Calculated properties

Within PBEsol, NiPt5Cu4 (space group P4/mmm, tetragonal) is found to have a lowest optical phonon at the zone centre (negative if imaginary) of 43.14 cm⁻¹. Within PBEsol, CuCo4NiGa2 (space group R-3m, rhombohedral) is found to have a density of states within about 0.2 eV of the Fermi level of 1.018 states/eV per atom, a spin polarisation near the Fermi level of -62.60 % and a largest spin moment on one atom of 0.873 μB. Lu2Ni4InSi3 (space group P-4m2, tetragonal) was studied in SevenNet-l3i5 (machine-learned potential), where its volume equals 15.4 Å³ per atom. Rb2CaMgAs2 (space group P-4m2, tetragonal) was studied in r2SCAN, where its shear modulus (Hill average) equals 14.72 GPa, its Young's modulus (Hill average) equals 37.11 GPa, its elastic constant C11 equals 54.52 GPa, its elastic constant C12 equals 12.18 GPa and its elastic constant C13 equals 15.42 GPa. Ag3VS3Te (space group R3m, rhombohedral) was studied in HSE06, where its lattice constant a equals 8.979 Å, its lattice constant c equals 9.909 Å, its density equals 4.308 g/cm³ and its mean distance to the nearest neighbour equals 2.358 Å. KCd4Bi3 (space group P4/mmm) was studied in MACE-MPA-0 (machine-learned potential) (remark: without LO-TO splitting), where its highest zone-center phonon equals 108 cm⁻¹. Within PBEsol, FeCo3Pd3 (space group Imm2) (at 4 GPa) is found to have a lattice constant a of 2.624 Å, a lattice constant b of 3.521 Å, a lattice constant c of 18.59 Å, a density of 10.67 g/cm³, a mean distance to the nearest neighbour of 2.474 Å and a shortest distance from Co to its first shell of neighbours of 2.340 Å. Ti2Al (space group Cmcm, orthorhombic) was studied in PBEsol, where its elastic Debye temperature equals 528.7 K.